Simulation summary

[SevenNet-l3i5 (machine-learned potential)] SnGeSiO6 in P312: frequency of the lowest Γ-point optical mode (negative values denote imaginary frequencies) = 201.8 cm⁻¹
[DFT (LDA)] TeCl3 in Cm: frequency of the lowest Γ-point optical mode (negative values denote imaginary frequencies) = 51.79 cm⁻¹
[HSE12s] Hf2ZrPt3Ni3Zn3 in Imm2: average volume per atom = 15.2 Å3/atom
[DFT-PBEsol] SrAgO2 in Cmmm: bulk elastic modulus = 95 GPa
[DFT-PBEsol] AgZn3InS5 in P1, under 3 GPa pressure (remark: doubtful): εs = 9.2
[r2SCAN+D3(BJ)] Nb2ZnCl6 in C2/m: frequency of the lowest Γ-point optical mode (negative values denote imaginary frequencies) = 78.94 cm⁻¹
[DFT-PBEsol] Cs3Au2Cl in Immm: average volume per atom = 43.7 Å3/atom
[MS0] Ga5P4Bi in R3m: DOS within ~0.2 eV of EF = 0.086 states/eV per atom